Computed values

formula	symmetry	theory	permittivity at 633 nm (ε1)	permittivity at 633 nm (ε2)
tetragonal La₂IrPdCu	P4/nmm, no. 129	DFT (r2SCAN)	5.1	20
double perovskite Ba₂DyReO₆	-	DFT (r2SCAN)	2.7	0.06
monoclinic Sr₃Ag₄Au₂	C2/m, no. 12	DFT (r2SCAN)	-5.8	13
orthorhombic Nb₃PN	Cmcm, no. 63	DFT (r2SCAN)	-3.6	19
orthorhombic CuTe₂	Pnnm, no. 58	r2SCAN+rVV10	-3.1	20
Ag3Zn2Al	Cmmm	DFT (r2SCAN)	-7.5	20
Ca4Rh	Cmce	r2SCAN+rVV10	-6.1	6.1
monoclinic Y₃Cu₂Zn₄	C2/m, no. 12	DFT (r2SCAN)	-11	8.6
tetragonal Au₂ZrSn	P4/mmm, no. 123	DFT (r2SCAN)	3.1	20
Y2Pd3ZnSn4	P-4m2	DFT (r2SCAN)	0.31	19
hexagonal YCo₃Ga₂	P6/mmm, no. 191	DFT (r2SCAN)	-0.21	19
orthorhombic ScRhPdPt	Pmmm, no. 47	DFT (r2SCAN)	5.1	17
tetragonal NbPd₉Al₂	P4/mmm, no. 123	DFT (r2SCAN)	0.73	43
RhPtZnIn	F-43m	DFT (r2SCAN)	-2.3	15
monoclinic La₂Ru₂Ga₂C	C2/m, no. 12	DFT (r2SCAN)	6.0	18
monoclinic Hf₅TiC₅	C2/m, no. 12	DFT (r2SCAN)	5.3	21